With r2SCAN+rVV10, we obtain for Cs2 Pd3 Se6 U1 (space group No. 69) an E above hull of 0.0 meV atom⁻¹, a cohesive energy of 4.14 eV per atom, a density of 6.21 g cm⁻³ and a ΔE$_f$ with SOC of -1.049 eV per atom.

Calculations on Rb$_4$Au$_6$S$_5$ (space group P$\bar{6}$2c) with r2SCAN meta-GGA yield a r2SCAN E$_g$ w/o SOC of 1.88 eV.

With r2SCAN+rVV10, we obtain for PbSiTe$_3$ (space group C2/m) a shortest Si–Te bond length of 2.46 Å and a shortest Pb–Te bond length of 3.07 Å.

With r2SCAN meta-GGA, we obtain for Mg$_3$AuIn (space group C2/m) an imaginary part of the dielectric constant due to interband transitions at 3 eV of 8.7 and an imaginary part of the dielectric constant due to interband transitions at 5 eV of 2.1.

With r2SCAN meta-GGA, we obtain for TiAlSi (space group Cmcm) a Drude plasma energy ħΩ_p of 4.42 eV, a root mean square (RMS) electron velocity on the Fermi surface of 5.57 ×10⁵ m/s, a ρ$_0$ × λ of 15.2 ×10⁻¹⁶ Ω m², a minimum plasma frequency of 3.26 eV, a plasma frequency along the direction where it is highest of 5.41 eV and a best-axis ρλ of 10.2 ×10⁻¹⁶ Ω m².

Calculations on Rb$_2$Te$_3$ (space group Pnma) with HSE06 hybrid DFT yield a computed E$_g$^dir of 1.63 eV, a computed electronic band gap E$_g$ with SOC included of 1.36 eV and a computed lowest direct energy gap with spin–orbit effects of 1.46 eV.

Calculations on Sr$_2$RhAu$_3$Ge$_4$ (space group P$\bar{4}$m2) with r2SCAN meta-GGA yield a reflectance at 450 nm of 42 %, a reflectance at 550 nm of 50 %, a reflectance at 633 nm of 62 % and a reflectance at 650 nm of 63 %.

Calculations on Mg3Zn4 (space group P63/m) with r2SCAN meta-GGA yield an unscreened Drude plasma frequency ħω_p of 6.02 eV, a smallest eigenvalue of the unscreened plasma frequency tensor of 5.84 eV, a lowest plasmon energy of 11.91 eV, a LSPR quality factor −ε′/ε″ (λ = 633 nm) of 1.6, a solar absorptance α$_s$ (opaque) of 16 % and a daylight transmission at 10 nm thickness of 13 %.